{"compound": "Zr2GaC", "space_group": "R-3m", "system": "(11-20) surface, 8.2 Å film", "method": "r2SCAN", "surface energy [J/m2]": 2.26}